First-principles data

* ZrO2 [P42/nmc]: revPBE lattice parameter a 3.638 Å, c 5.346 Å; vs observed: a = 5.11 Å (tetragonal, face-centred fluorite-type cell)
* hexagonal intermetallic Lu5Sn3 [#193]: DFT-r2SCAN formation energy from the elements -0.74 eV per atom